Crystal & Space group & Functional & Result \\
\hline
MgH4C4O6 & I222 & r2SCAN & electric field gradient V$_{zz}$ at Mg -0.76 ×10²¹ V/m²; asymmetry parameter η of the Mg EFG tensor 0.69; magnitude of C$_Q$(Mg) 3.64 MHz; frequency of the uppermost Mg NQR line 1.02 MHz \\
monoclinic sodium octafluorotantalate & C2/c, no. 15 & r2SCAN & energy separation between the two highest valence bands 0.00 eV \\